Simulation summary

SrPt2Cu3 (P6/mmm) was studied in r2SCAN, where its atomic volume equals 16.9 Å3/atom.

zinc metaborate (ZnB2O4) (R-3) (start: r²SCAN) was studied in GW (G₀W₀@r²SCAN), where its calculated energy band gap equals 8.11 eV.